First-principles data

[PET-MAD-S 1.6 (machine-learned potential)] ZrNb2Ti3Ge2Si (Amm2, orthorhombic): shear modulus (Hill average) = 81.22 GPa, Young's modulus (Hill average) = 204.5 GPa, highest zone-centre vibration of the computed cell = 443.5 cm⁻¹, energy of mixing from Zr3Ti3Ge2Si and Nb3Ti3Ge2Si in the P-62m structure = 5.955 meV/atom, Poisson's ratio (Hill average) = 0.259, longitudinal speed of sound in a polycrystal = 6.185 km/s